{"formula": "(111)-oriented CdF2 surface", "case": "reaction CdBr* + F* + SiBr4(g) → CdBr2* + SiFBr3(g) at a top Cd atom (originally bonded to 7 F), surface area of 1.50 nm² per cell", "xc": "ωB97M-V//r2SCAN+rVV10", "remark": "not checked against measurements", "energy of reaction for ligand uptake [eV]": -1.48}